DFT results

* Mo2RuB2 in Pnnm, (110) surface, ending in Ru over Mo: r2SCAN surface energy 3.04 J/m²
* Na$_{3}$Ca$_{3}$GaP$_{4}$ in P6$_{3}$mc, (10$\bar{1}$0) surface, Ca-terminated, with 2 Na beneath: r2SCAN surface energy 0.54 J/m²
* TbAgAs2 in Pnma, (001) surface, ending in TbAgAs over As: r2SCAN surface energy 1.21 J/m²
* CaGa$_{4}$ in C2/m, (100) surface, Ga-terminated, with CaGa$_{2}$ beneath: r2SCAN surface energy 0.60 J/m²
* MnPO$_{4}$·H$_{2}$O in C2/c, (111) surface, O-terminated, with O beneath: r2SCAN+U surface energy 0.70 J/m²
* RbIn$_{3}$S$_{5}$ in P2/m, (101) surface, terminated by half a plane of Rb, with Rb and S beneath: r2SCAN+rVV10 surface energy 0.42 J/m²
* KSmF$_{4}$ in Pnma, (001) surface, K-terminated, with F beneath: r2SCAN surface energy 0.46 J/m²
* Sr$_{2}$Zn$_{2}$As$_{3}$ in C2/m, (010) surface, Sr$_{2}$Zn$_{2}$As$_{3}$-terminated, with Sr$_{2}$Zn$_{2}$As$_{3}$ beneath: r2SCAN surface energy 0.76 J/m²